Compound; Case; Theory; Remark; Result
CF2C(O)O on the (111) surface of iridium precovered with 7.8 fluorine atoms per nm²; slab cell with a surface area of 1.03 nm²; rev-vdW-DF2; -; "adsorbate net charge from Bader charge analysis -0.57 e; work function change upon adsorption, ΔΦ -0.09 eV; ω_max of the adsorbate (harmonic) 1322 1/cm"
Al(Me-amd)Cl2 adsorbed on Al-terminated Ni2Al3(10-11); Me-amd: N,N'-dimethylacetamidinate; RPBE//rev-vdW-DF2; the same calculation in rev-vdW-DF2 missed its lab check; "ΔE_ads (negative for stable adsorption) -0.77 eV; ΔEf (vs. Al(s), CH4(g), NH3(g), HCl(g), H2(g)) 1.24 eV"